## monoclinic AgHgGaTe3 (space group Cc, No. 9)
HSE06+D3 results
net magnetic moment μ: 0.00 μB per atom

## rhombohedral Sr4N2IF (space group R-3m, No. 166)
DFT-r2SCAN results
net magnetic moment μ: 0.00 μB per atom

## CuInSi2As4 (space group I-42m)
DFT-r2SCAN results
net magnetic moment μ: 0.00 μB per atom

## La2Pd6B (space group P4/mmm)
DFT-r2SCAN results
net magnetic moment μ: 0.00 μB per atom

## Nb4CoP (space group P4/mcc)
r2SCAN+rVV10 results
net magnetic moment μ: 0.00 μB per atom

## rhombohedral Ca3GeN3 (space group R-3, No. 148)
DFT-HSE06 results
net magnetic moment μ: 0.00 μB per atom

## tetragonal NaPb2NdS4 (space group P4/mmm, No. 123)
r2SCAN+rVV10 results
remark: 4f moments left out
net magnetic moment μ: 0.00 μB per atom

## tetragonal Li2Al3 (space group I41/amd, No. 141)
DFT-r2SCAN results
net magnetic moment μ: 0.00 μB per atom

## monoclinic lithium azide (space group C2/m, No. 12)
r2SCAN+D4 results
net magnetic moment μ: 0.00 μB per atom

## tetragonal PrPd2Ag7 (space group P4/mmm, No. 123)
DFT-r2SCAN results
remark: 4f moments left out
net magnetic moment μ: 0.00 μB per atom

## ZrSe3 (space group Cmcm)
r2SCAN+rVV10 results
net magnetic moment μ: 0.00 μB per atom

## monoclinic Th6C (space group C2/m, No. 12)
DFT-r2SCAN results
net magnetic moment μ: 0.00 μB per atom

## rhombohedral HgNiBr4 (space group R-3m, No. 166)
r2SCAN+rVV10 results
remark: the magnetic order is undecided
net magnetic moment μ: 0.33 μB per atom

## tetragonal Mn2Pt2Si (space group I4/mmm, No. 139)
DFT-r2SCAN results
net magnetic moment μ: 0.00 μB per atom

## trigonal K2HgIn6 (space group P-3m1, No. 164)
DFT-r2SCAN results
net magnetic moment μ: 0.00 μB per atom

## tetragonal Cd5Se4I2 (space group P-4m2, No. 115)
optB86b-vdW results
net magnetic moment μ: 0.00 μB per atom

## hexagonal Li2ZnSi (space group P63/mmc, No. 194)
r2SCAN+rVV10 results
net magnetic moment μ: 0.00 μB per atom

## orthorhombic CaMgAl (space group Imma, No. 74)
DFT-r2SCAN results
net magnetic moment μ: 0.00 μB per atom

## LaYb (space group Pm-3m)
DFT-r2SCAN results
net magnetic moment μ: 0.00 μB per atom

## tetragonal K2CaSnTe4 (space group I-42m, No. 121)
r2SCAN+rVV10 results
net magnetic moment μ: 0.00 μB per atom

## orthorhombic Pb(N3)Br (space group Pnma, No. 62)
DFT-r2SCAN results
net magnetic moment μ: 0.00 μB per atom

## rhombohedral Li4Al3H3 (space group R-3m, No. 166)
r2SCAN+rVV10 results
net magnetic moment μ: 0.00 μB per atom

## orthorhombic Nb3O7Cl (space group Pnma, No. 62)
DFT-r2SCAN results
net magnetic moment μ: 0.00 μB per atom

## trigonal K2ThI6 (space group P-31m, No. 162)
r2SCAN+rVV10 results
net magnetic moment μ: 0.00 μB per atom